According to optB88-vdW on rev-vdW-DF2 geometries, an ordered monolayer of the thiol C18H38S (R-SH → RS* + ½ H2, R = octadecyl) on bare Ag(111) substrate (1-molecule cell, 4.63 molecules/nm²) (remark: this kind of calculation missed its lab check; without the metal adatoms that real thiolates bind; such changes were mostly too negative; noisy by about 0.05 eV) has a work-function modification Δϕ due to the coating of -0.54 eV.
At the HSE06 ΔSCF level, the mean line of the regular In atoms inside the InAs in a stack of HfO2/In-terminated InAs(001) (remark: one small model of the interface) shows an In 3d core-level shift vs. InCl3 gas (solid BE from the InAs VBM, gas BE from the vacuum level) of -9.49 eV.